Calculated properties

Crystal & Space group & Case & Theory & Result \\
\hline
FrKI$_2$ (francium potassium iodide) & R$\bar{3}$m & - & PET-MAD-S 1.6+D3(BJ) (machine-learned potential) & energy of formation -1.88 eV per atom \\
CaPtGeSi2 & I4mm & - & LDA & volume 17.8 Å³ per atom \\
Zn$_4$RhNi intermetallic & I4/mmm & - & HSE & density of states within about 0.2 eV of the Fermi level 0.332 states/eV per atom; shear modulus (Hill average) 44.93 GPa; Young's modulus (Hill average) 118.2 GPa; Poisson's ratio (Hill average) 0.315 \\
WTiMo2S8 & P-6m2, no. 187 & - & rVV10 & lowest optical phonon at the zone centre (negative if imaginary) 18.76 cm⁻¹ \\
Sr$_2$AgO$_2$Cl & R$\bar{3}$m & - & EV93 & mean electron mass 0.81 electron masses \\
Cu$_5$Pd intermetallic & R32 & - & GGA-PBEsol & density of states within about 0.2 eV of the Fermi level 0.347 states/eV per atom \\
cadmium cyanamide (CdCN$_2$) & R$\bar{3}$m & -0.8% (11$\bar{2}$0) biaxial strain & r²SCAN & calculated band gap 2.75 eV \\
GaAlNAs & P3m1 & at 9 GPa & r²SCAN & resistivity at 300 K 41.0 μΩ cm \\
Sn$_2$PtSe$_6$ (tin platinum selenide) & P$\bar{3}$1m & (0001) in-plane biaxial strain of +1.5%, no out-of-plane cell relaxation & r²SCAN+rVV10 & energy relative to the unstrained cell 5.305 meV/atom; mean in-plane stress, positive in tension 2.180 GPa \\
InAl$_2$P$_3$ (indium aluminum phosphide) & Imm2 & lattice parameters set to InAl$_2$As$_3$ values & PBE0 & calculated band gap 2.88 eV \\
Mo$_2$SSe$_2$Te & Pm & - & LDA & bulk modulus 56 GPa \\
Ta$_3$Pt$_4$ intermetallic & I4/mmm & - & r²SCAN-L & energy of formation -0.66 eV per atom \\